Simulation summary

NaMn3AlO8 (space group R-3m, no. 166); DFT (r2SCAN); bulk modulus (K): 135 GPa; modulus of rigidity (G): 93 GPa; Young's modulus: 227 GPa